First-principles data

When bismuth phosphide (BiP) in R3m is calculated with PET-OMAD-S (machine-learned potential), the E_form is 0.06 eV per atom.